Computed values

[GGA-PBE] Si4Ti3W in Pm: DOS within ~0.2 eV of EF = 0.579 states/eV per atom
[r²SCAN+rVV10] VMoTe4 in P-6m2, on the lattice of TaMoTe4: DOS within ~0.2 eV of EF = 0.135 states/eV per atom, spin polarization around the Fermi energy = 49.48 %, maximum spin magnetic moment on a single atom = 1.257 μ_B
[r²SCAN] AgH3Hg in Pm-3m, in the NaHgH3 lattice: DOS within ~0.2 eV of EF = 0.158 states/eV per atom
[GGA-PBEsol] Cu2PS2Y in I4/mmm: DOS within ~0.2 eV of EF = 0.852 states/eV per atom